DFT results

| formula | space group | case | theory | remark | result |
|---|---|---|---|---|---|
| c-BN | - | boron-on-nitrogen antisite, charge 0, spin 1, about Cs symmetry, nucleus: N with 4 B at 1.56 to 1.57 Å, 2.53 Å from the atom with the most spin, mean of 2 alike | DD-PBE0 on HSE06 geometries | the ground state is unsure | a_iso(¹⁴N) 4.84 MHz; nitrogen-14 anisotropic hyperfine parameter (A∥ − a)/2 1.49 MHz; e²Qq/h (¹⁴N) -0.19 MHz; net unpaired spin inside the atomic Voronoi polyhedron 0.048 electrons |
| wurtzite GaN | P63mc | Al on Ga's site next to Ca on Ga's site, charge +1, spin 1, about C1 symmetry, nucleus: N with 3 Ga at 1.96 to 1.98 Å and 1 Ca at 2.27 Å, with the most spin | HSE06 | - | a_iso(¹⁴N) 13.5 MHz; nitrogen-14 anisotropic hyperfine parameter (A∥ − a)/2 17.7 MHz; e²Qq/h (¹⁴N) 4.00 MHz; EFG asymmetry (V_xx − V_yy)/V_zz 0.01; net unpaired spin inside the atomic Voronoi polyhedron 0.752 electrons; N_s↑ − N_s↓ in the atom's PAW sphere 0.019 electrons |